Simulation summary

When the In–vacancy pair (V<sub>Si</sub>–In<sub>Si</sub>) in diamond cubic silicon in #227 (charge -2, spin 1/2, about C2h symmetry, nucleus: Si with 4 Si at 2.36 to 2.38 Å, 3.94 Å from the atom with the most spin, mean of 4 alike) is calculated with r2SCAN on HSE06 geometries, the N↑ − N↓ in the atom's Voronoi cell is 0.011 electrons.